Crystal & Theory & Remark & Reaction energy (each species adsorbed separately) [eV] \\
\hline
the reaction Ru(CH3C(CH)C(CH2)CH3)* → Ru* + CH3C(CH)C(CH2)CH3* on Ru(0001) & optB88-vdW//rev-vdW-DF2 & this method puts whole depositions too far uphill & -0.26 \\